DFT results

- dangling bond of O3≡Ge• type near the Ge(001)/GeO₂ interface, 3.7 Å into the amorphous GeO2 from interface 2, total charge 0, reaction: Ge• + H2O → Ge-OH + H: r2SCAN + harmonic transition-state theory (remark: one path at one site in one model; the released atom ends up bonded, not free; only H's modes are counted; no tunnelling; not checked against measurements) KIE (k_H/k_D) of the reverse reaction at 125 °C 2.3, KIE (k_H/k_D) of the reverse reaction at 400 °C 1.8